Computed values

1. Ti₂Sn₃S₆Se₄ (No. 156), substitutional As impurity at the Se site (site 1 of 4), substituted fraction x = 1/12: rVV10 energy of substitution 1.32 eV
2. PdCrO4 (I41md), Mo substituting for Cr, 1 in 4: r2SCAN meta-GGA (remark: doubtful) energy of substitution -0.67 eV